* InF3(01-12) surface, reaction In(THF)* + 3 F* → In vacancy + InF3(THF)(g) at a top In atom (originally bonded to 6 F), 1.17 nm² surface cell: rev-vdW-DF2//r2SCAN+rVV10 (remark: not checked against measurements) desorption energy (E_des) of the etch product 4.03 eV
* reaction of SiBr4 with Si2Cl6 to form SiBr3SiCl3 and SiBrCl3 in the gas phase: CCSD(T)//ωB97X-D3(BJ) (remark: not checked against measurements) ΔrH(298 K) -8.7 kJ mol⁻¹
* β-carborundum, substitutional Cu on the C site, q = +2, spin S = 1/2: HSE06 (remark: rough, as its electronic state depends on the k-points) on-site IFC of Cu (softest axis) 8.2 eV/Å², intermediate principal value of the onsite force-constant tensor Φii of the copper atom 10.2 eV/Å², on-site IFC of Cu (stiffest axis) 17.3 eV/Å²
* a-Ga-Zn-O (cation ratio Ga:Zn = 1:1), Ga atom (with a share of the trapped electrons; neighbours O at 1.87, 1.88 and 2.03 Å; H at 1.99 Å; nearest metal Zn at 2.40 Å; 1.72 Å from the defect) at an O vacancy holding one H (charge -1; as H on metal; the missing O was bonded to 2 Ga and 1 Zn; nearest metals Ga at 1.7 Å, Ga at 2.0 Å, Zn at 2.2 Å, Ga at 3.6 Å and Ga at 3.6 Å): HSE06 on r2SCAN geometries (remark: such values missed their lab check; a learned potential made the glass; metals trap two of the electrons) nuclear quadrupole coupling constant C_Q of ⁷¹Ga 21.7 MHz, EFG asymmetry parameter η 0.78
* O(2×1)/Mo(110) with threefold-hollow adsorption at θ_O = 0.5, Cl atom (bonded to 3 Mo of the surface) of the adsorbed product of the step MoO2Cl2 → MoO2Cl* + Cl*, θ = 0.89 nm⁻²: r2SCAN on r2SCAN+rVV10 geometries (remark: the product may have lower forms) ground-state Bader charge of Cl -0.53 e, net Bader charge of the core-ionized chlorine atom, core-hole charge included -0.02 e, number of electrons gained by the adsorbate on core-hole formation from Bader analysis, which overestimates the charge transfer 0.55
* amorphous Al2O3 on monolayer MoS2, S atom (bonded to 3 Mo at 2.35 to 2.36 Å; 3.1 Å from the defect's centre; 1.5 Å into the monolayer MoS2 from the other interface) at an S vacancy (charge 0; 1.6 Å into the monolayer MoS2 from the interface) in a stack: r2SCAN ΔSCF on HSE06+D3(BJ) geometries (remark: atoms' shifts narrowly missed their lab check; one small model of the interface) S 2p CLS referenced to the mean line inside the monolayer MoS2 without the defect 0.04 eV
* loss of one O atom from adsorbed CH2CH(CH2)O to the Rh(100) surface, leaving CH2CHCH2* and O*: r2SCAN+rVV10//rev-vdW-DF2 (remark: not checked against measurements) reaction energy with each species adsorbed separately -0.73 eV
* Si dangling bond back-bonded to three Si atoms near the HfO2/Si(001) interface, 0.7 Å into the Si from interface 2, the lower (001) face of Si against HfO2, total charge 0, reaction: Si-H + H′2 → Si-H′ + HH′: RPBE (remark: one path at one site in one model; the same calculation in HSE06 missed its lab check) initial state (IS) energy with the noninteracting neutral passivated defect and H2 gas molecule as the reference 0.38 eV, energy of the transition state with respect to a lone neutral passivated site and a free H2 molecule 2.16 eV, E_final − [E(isolated neutral passivated site) + E(H2, gas)] 0.80 eV
* aqueous conversion of [Ce(C2H3O2)(OH)(H2O)6]²⁺ (tricapped trigonal prismatic, singlet, ligand bound by 2 carboxyl O) to [Ce(C2H3O2)(OH)(H2O)5]²⁺ (dodecahedral, singlet, ligand bound by 2 carboxyl O), balanced by liquid water; ligand, in any protonation state: acetate: LC-ωPBE-D3(BJ)/SMD//B3LYP-D4 with no outer waters (remark: not checked against measurements) ΔG° at 25 °C -12.1 kJ mol⁻¹
* α-gallium(III) nitride, substitutional Li on the Ga site adjacent to substitutional B on the Ga site, charge -1, C1 symmetry, local vibrational mode: the 7th highest of 9, in a phonon gap: r2SCAN KE(defect Li)/KE(mode) 0.26, modal KE fraction (N neighbour, 1.97 Å from defect Li) 0.21, modal KE fraction (N neighbour, 1.96 Å from defect Li) 0.16, fractional contribution to the mode kinetic energy from a Ga atom in the neighbourhood of the defect 0.07, angle between the c axis and the displacement of the defect Li atom 80 degrees
* zinc blende indium(III) antimonide [F-43m], substitutional Pt on the In site: HSE06 (remark: this method missed its lab check) highest thermodynamically stable charge state 1 e
* SiH2Cl2 on Si-terminated Mo3Si(110) with 7.4 Br atoms per nm² preadsorbed, surface cell area 1.35 nm²: optB88-vdW//rev-vdW-DF2 (remark: the same calculation in rev-vdW-DF2 missed its lab check on clean surfaces; an adsorbed state may be short-lived; it binds differently on the clean surface) shift in adsorption energy vs. the clean surface (positive if weaker) 1.02 eV
* fluorinated monoclinic HfO2(-111), with 18.3 F per nm², ligand transfer F* + AlCl(CH3)2 → Cl* + AlF(CH3)2, which hands Cl to a top Hf atom (originally bonded to 5 F and 3 O; already with 1 Cl in place of as many F), 1.31 nm² cell: ωB97M-V//r2SCAN+rVV10 (remark: not checked against measurements; the starting surface has a lower form; the surface is metastable, as it has a lower form) energy of the most stable bound configuration located relative to reactants at infinite separation -1.94 eV
* gas-phase reaction of PtCl2(CO)2 with H2S giving the oxidative-addition product PtH(SH)Cl2(CO)2: ωB97M-V//ωB97X-D3(BJ) Eckart tunneling correction factor for the highest transition state at 100 °C 1.6, Eckart tunneling correction factor for the highest transition state at 200 °C 1.3, Eckart tunneling correction factor for the highest transition state at 300 °C 1.2, Eckart tunneling correction factor for the highest transition state at 400 °C 1.1
* hydroxyl-covered (0001) face of alpha-Al2O3 bearing 15.3 bridged OH groups per square nanometre, C atom (in a molecule with no bond to the surface; bonded to 3 H and C; one of 6 alike) of intact adsorbed 2,2,6,6-tetramethyl-3,5-heptanedione (enol), θ = 0.73 nm⁻²: r2SCAN+rVV10 C–H bond length 1.09 Å, C–C bond length 1.54 Å, height h above the top non-H atom of the adsorbate-free slab 3.0 Å
* zirconium disilicide [Cmcm], substitutional Sn on the Zr site, chemical-potential range limited by precipitation of the pure elements or by vacancies forming spontaneously, without other compounds as competing phases: r2SCAN (remark: not checked against measurements) Sn impurity formation energy in the Zr-rich limit, referenced to bulk Sn 4.82 eV, Sn impurity formation energy in the Si-rich limit, referenced to bulk Sn 3.23 eV